First-principles data

crystal	case	method	remark	result
clean (101̄0)-oriented AlN surface	C atom (in C2H6N; bonded to 3 H and N; C-N 1.42 Å) of reacted HfCp(NMe2)3 (split into C9H17HfN2 (on Al and N) and C2H6N (on Al)), 0.59 nm⁻² coverage	HSE06 ΔSCF on r2SCAN+rVV10 geometries	not checked against measurements; other products may be lower	C 1s CLS (reference: C bonded to 3 H and 1 N in CpHf(NMe2)3 gas) -0.27 eV
low-cristobalite SiO₂ (101) facet terminated by single silanols at 4.9/nm²	C atom (bonded to 3 C and Sc; one of 2 alike) of intact adsorbed Sc(MeCp)3, 0.61 nm⁻² coverage	r2SCAN ΔSCF on r2SCAN+rVV10 geometries	not checked against measurements; partly dissociated, with a bond stretched by over 18%	core-level C 1s binding-energy shift (relative to C bonded to 3 C and Sc in gaseous Sc(MeCp)3) -0.30 eV; initial-state part of the C 1s shift (relative to C bonded to 3 C and Sc in gaseous Sc(MeCp)3) 0.21 eV; final-state (screening) part of the C 1s shift (relative to C bonded to 3 C and Sc in gaseous Sc(MeCp)3) -0.51 eV